DFT results

We ran HSE06 on Os4GeSi3 [R3] and found that its calculated electronic band gap is 1.07 eV.

We ran r²SCAN on Si7O2N7H3 [P1, no. 1] and found that its atomic volume is 11.9 Å^3/atom.